First-principles data

Task: estimate the r²SCAN result for the (11-1) face of HfGeBr₄Cl₂ (P1, #1).
Answer: specific surface energy 0.10 J/m^2

Task: estimate the r²SCAN result for the (100) face of Ta₂Ti₂GaScO₁₂ (Cmm2, #35).
Answer: specific surface energy 0.81 J/m^2

Q: What does GGA-PBEsol give for the (011) face of HfScB₄ (Immm, #71)?
A: The specific surface energy is 3.06 J/m^2.

Task: estimate the r²SCAN result for the (111) face of SnGa₂ZnN₄ (I-42m, #121) (remark: may be polar).
Answer: specific surface energy 1.85 J/m^2

Task: estimate the r²SCAN+rVV10 result for the (001) surface of Sn3SbTe2 (Immm).
Answer: specific surface energy 0.35 J/m^2

Task: estimate the r²SCAN result for the (012) face of PbBaS₃ (Pnma, #62) (remark: perhaps lowered by a distortion).
Answer: specific surface energy 0.18 J/m^2

Q: What does r²SCAN give for the (02-21) face of AlIrSi₆ (R-3, #148)?
A: The specific surface energy is 1.24 J/m^2.

Task: estimate the r²SCAN result for the (103) face of ZnCdSb₃As (P4₁, #76) (remark: may be polar).
Answer: specific surface energy 0.43 J/m^2

Task: estimate the r²SCAN+rVV10 result for the (100) face of GaZnKAs₂ (Pnma, #62).
Answer: specific surface energy 0.54 J/m^2

Task: estimate the r²SCAN result for the (101) face of SF₇B (I-42m, #121).
Answer: specific surface energy 0.03 J/m^2

Q: What does r²SCAN give for the (011) surface of Zn5Ga12O2N14 (Pnnm)?
A: The specific surface energy is 1.51 J/m^2.

Task: estimate the r²SCAN result for the (0001) surface of CaLaAgSeS2 (R3m) (remark: may be polar).
Answer: specific surface energy 0.51 J/m^2

Q: What does r²SCAN give for the (11-20) surface of BaAg4Cd (P-6m2)?
A: The specific surface energy is 0.72 J/m^2.

Q: What does GGA-PBEsol give for the (103) face of ReW (P4/nmm, #129)?
A: The specific surface energy is 3.52 J/m^2.

Task: estimate the r²SCAN+rVV10 result for the (105) face of Pa₂ThTe₂ (I4/mmm, #139).
Answer: specific surface energy 1.01 J/m^2

Task: estimate the r²SCAN+U result for the (100) face of MnNiMgF₆ (Pna2₁, #33).
Answer: specific surface energy 0.80 J/m^2